Calculated properties

With ωB97X-D3(BJ), we obtain for the reactant complex of the gas-phase ligand exchange Al(CH3)2Cl + SiCl(CH3)3 → Al(CH3)Cl2 + Si(CH3)4 (singlet) a separation of the silicon and carbon atoms between which the reaction forms a bond of 4.45 Å and a Mayer bond order of the new Si–C bond made by the reaction of 0.00.

Calculations on the first intermediate in the aqueous cleavage of the Si-C bond of SiF3-CH3 (a cluster model of a low-k organosilicate) by F⁻ (6 further explicit waters, etchant at 1 mol/L, associative path; at this point: adduct) with B3LYP-D4/C-PCM yield a distance between the central Si and the leaving C of 1.856 Å.

With B3LYP-D4/C-PCM, we obtain for the intermediate in the aqueous cleavage of the Si-C bond of SiF3-C≡CH (a cluster model of a low-k film, as made or after a plasma) by acid hydrolysis with H3O⁺ (3 further explicit waters, etchant at 1 mol/L, associative path; at this point: adduct) a distance between the central Si and the leaving C of 1.835 Å, a silicon–oxygen distance in the new bond of 1.685 Å and an angle subtended at the central atom by the added group and the leaving group of 122 °.

Calculations on the transition state of the gas-phase ligand metathesis of GaH2(CH3) with SiH4 yielding GaH3 and SiH3CH3 (on the singlet surface) with ωB97X-D3(BJ) yield a forming Si–C bond length of 2.27 Å and a Mayer bond order (MBO) of the Si–C bond being formed of 0.55.